DFT results

Rh2Ni (C2/m) by DFT-r2SCAN -> mean distance from the Rh site to its 12 nearest neighbours 2.636 Å
NiAgRh3 (Cm) by DFT-PBEsol -> mean distance from the Rh site to its 12 nearest neighbours 2.674 Å
AgCo4Rh3 (Cm, #8) by DFT-PBEsol -> mean distance from the Rh site to its 12 nearest neighbours 2.652 Å